When Pt2La5O12 [C2/m, No. 12] is calculated with HSE06, the theoretical least direct gap is 0.64 eV.
When CsGdMgTe3 [Cmcm] is calculated with HSE06, the theoretical least direct gap is 2.57 eV and the theoretical band gap with spin-orbit coupling is 2.10 eV.
We ran HSE06 on NbTiRbO5 [Pnma, No. 62] and found that its theoretical least direct gap is 4.61 eV and its theoretical band gap with spin-orbit coupling is 4.42 eV.
When LiSbTeO6 [P-31c, No. 163] is calculated with HSE06, the theoretical least direct gap is 4.55 eV and the theoretical band gap with spin-orbit coupling is 4.33 eV.
When Ti2Pr2O5S2 [I4/mmm, No. 139] is calculated with HSE06 (remark: 4f levels left out), the theoretical least direct gap is 2.06 eV and the theoretical band gap with spin-orbit coupling is 1.98 eV.
When silver zinc tin sulfide [I-4, No. 82] is calculated with HSE06, the theoretical least direct gap is 1.69 eV, the theoretical band gap with spin-orbit coupling is 1.68 eV, the density is 4.71 g/cm³ and the energy above competing phases is -18 meV/atom. When it is measured, the density is 4.822 g/cm³ (pirquitasite, X-ray density, natural mineral).
We ran HSE06 on half-Heusler NbRuSb [F-43m] and found that its theoretical least direct gap is 2.33 eV.
When La3AgSnS7 [P63] is calculated with HSE06, the theoretical least direct gap is 3.06 eV and the theoretical band gap with spin-orbit coupling is 2.92 eV.